Calculated properties

crystal; symmetry; system; method; remark; formation energy [eV]
TiSnS4; P-3m1; neutral Ti antisite on the Sn site, 36 atoms per supercell, pure elements as reference; rVV10; -; -2.42
SnPt3SSe7; P3m1; neutral Pt vacancy (site 3 of 3), 48 atoms per supercell, pure elements as reference; r2SCAN meta-GGA; doubtful: it includes the strain energy of another functional's geometry; 3.59
Mg4Ga2N; I4_1/amd; neutral Mg vacancy (9-fold site), 28 atoms per supercell, pure elements as reference; rev-vdW-DF2; doubtful: it includes the strain energy of another functional's geometry; 1.27
Zr4RhCu3; R-3m; neutral Cu antisite on the Zr site (8-fold site), 32 atoms per supercell, pure elements as reference; DFT (PBEsol); -; 0.92
Sc9ZrAl2; P4/mmm; neutral Al antisite on the Sc site (site 1 of 4), 24 atoms per supercell, pure elements as reference; PET-OMat-S (machine-learned potential); -; -0.62
Nb2CSSe; -; neutral Nb vacancy (6-fold site) in a sheet, 35 atoms per supercell, pure elements as reference; PET-OMAD-S (machine-learned potential); -; 5.81
SrCaNI; P6_3mc; neutral N vacancy, 32 atoms per supercell, pure elements as reference; DFT (PBEsol); doubtful; 3.06
ordered GaSe0.375S0.625; P1; neutral Se vacancy (site 1 of 3), 32 atoms per supercell, pure elements as reference; r²SCAN+D3(BJ)-ATM; doubtful: it includes the strain energy of another functional's geometry; 2.93
ReCl2Br2; Immm; neutral Cl-on-Br antisite (site 1 of 2), 30-atom cell, from the pure elements; rVV10; -; -0.24
Ga2AlSb3; Cm; neutral Sb vacancy (next to 2 Al and 2 Ga), 36-atom cell, from the pure elements; r2SCAN meta-GGA; doubtful; 3.42
FeSeS; P2_13; neutral Se antisite on the S site, 24 atoms per supercell, pure elements as reference; HSE06 hybrid DFT; doubtful: it includes the strain energy of another functional's geometry; 0.38
ordered Ga0.75Al0.25Sb; C222_1; neutral Ga vacancy (site 2 of 2), 32 atoms per supercell, pure elements as reference; DFT (PBEsol); doubtful; 2.23
V5GaGe2; C2/c; neutral Ge antisite on the Ga site, 32 atoms per supercell, pure elements as reference; SevenNet-l3i5 (machine-learned potential); -; -0.25
In3Ga3PSb5; Pmm2; neutral In vacancy (next to 4 Sb), 24 atoms per supercell, pure elements as reference; SevenNet-0 (machine-learned potential); -; 1.19
Cs2Ni3S4; Fmmm; neutral native S interstitial, 36 atoms per supercell, pure elements as reference; r²SCAN+rVV10; -; 0.56
Sc4AgAl3; Pmmm; neutral Sc antisite on the Al site (site 1 of 2), 32 atoms per supercell, pure elements as reference; SevenNet-l3i5 (machine-learned potential); -; 0.88
Hf3Rh2NiGa3; P31m; neutral Ga antisite on the Hf site, 27 atoms per supercell, pure elements as reference; DFT (PBEsol); -; 1.34
NaBiZr2O6; C2/m; neutral O vacancy (3-fold site), 30 atoms per supercell, pure elements as reference; r²SCAN+D3(BJ)-ATM; -; 4.36
Sr4Fe3IrSi4; P-4m2; neutral Fe vacancy (site 3 of 3), 24-atom cell, from the pure elements; DFT-LDA; doubtful: it includes the strain energy of another functional's geometry; 1.33
Mg3Cd3Zn2O8; C2/m; neutral Cd antisite on the Zn site, 32 atoms per supercell, pure elements as reference; DFT-LDA; doubtful: it includes the strain energy of another functional's geometry; 0.78
InAl8; I4/mmm; neutral In antisite on the Al site (next to 11 Al and 1 In), in the aluminum-rich limit, using a cell of 27 atoms; r²SCAN+SOC; -; 0.01
HfSn4S3Se7; P3m1; neutral H interstitial, 45 atoms per supercell, pure elements as reference; optB88-vdW; doubtful: it includes the strain energy of another functional's geometry; 0.74
LaAu7Zn5; C2; neutral Au vacancy (next to 6 Au, 2 La and 4 Zn), 26-atom cell, from the pure elements; r2SCAN meta-GGA; -; 0.76
HfTiIr4Zn2; P4/mmm; neutral Ti antisite on the Ir site, 32 atoms per supercell, pure elements as reference; TM; doubtful: it includes the strain energy of another functional's geometry; 1.55
Ga2PbBr6; R3; neutral Pb antisite on the Ga site (site 1 of 2), 36 atoms per supercell, pure elements as reference; rVV10; -; 0.50
Ti3RuPd4; P4/mmm; neutral O interstitial, 32 atoms per supercell, pure elements as reference; HSE06 hybrid DFT; doubtful: it includes the strain energy of another functional's geometry; -1.74
TcF2Cl2; Cmmm; neutral Tc antisite on the Cl site, 30 atoms per supercell, pure elements as reference; r²SCAN+rVV10; -; 2.87
Zr2PtS6; P-3m1; neutral Zr antisite on the Pt site, 36 atoms per supercell, pure elements as reference; MACE-MPA-0+D3(BJ) (machine-learned potential); -; -2.51
HfSn2SiO8; Immm; neutral Sn vacancy, 24-atom cell, from the pure elements; SevenNet-0 (machine-learned potential); -; 10.12
Nb15In; Pm-3m; neutral O interstitial, in the indium-rich limit, using a cell of 32 atoms; MACE-MPA-0 (machine-learned potential); -; -2.73
Ba2CdSe2F2; P-4m2; neutral Ba vacancy, 28 atoms per supercell, pure elements as reference; DFT (PBEsol); -; 7.06
Pd5CuSn2; Pbam; neutral Sn vacancy, 32 atoms per supercell, pure elements as reference; HSE06 hybrid DFT; doubtful: it includes the strain energy of another functional's geometry; 2.44